* Ta$_4$AlSi(100) (I422), t$_{film}$ = 12.4 Å: WC (remark: doubtful: it includes the strain energy of another functional's geometry) surface formation energy 3.01 J/m^2
* YScCS(11$\bar{2}$0) (R3m), t$_{film}$ = 3.6 Å: WC (remark: doubtful: it includes the strain energy of another functional's geometry) surface formation energy 1.39 J/m^2
* Sc$_3$GaO(10$\bar{1}$0) (P6$_3$/mmc), t$_{film}$ = 15.8 Å: DFT-HSE06 (remark: doubtful: it includes the strain energy of another functional's geometry) surface formation energy 1.28 J/m^2
* Hf2Ni3Cu4 (C2/m), (001) surface, 6.0 Å film: SevenNet-l3i5 (machine-learned potential) surface formation energy 1.52 J/m^2
* RuCo2Ni2Al5 (Cm), (11-20) surface, 8.1 Å film: MACE-MPA-0 (machine-learned potential) surface formation energy 1.83 J/m^2
* RbAlO$_2$(110) (I$\bar{4}$2d), t$_{film}$ = 15.8 Å: DFT-r2SCAN surface formation energy 1.28 J/m^2
* In$_2$AlAs$_2$Sb(010) (Cm), t$_{film}$ = 10.8 Å: DFT-r2SCAN surface formation energy 0.55 J/m^2
* AgBiSF$_2$(110) (Cmcm), t$_{film}$ = 11.0 Å: vdW-DF-cx (remark: doubtful: it includes the strain energy of another functional's geometry) surface formation energy 0.41 J/m^2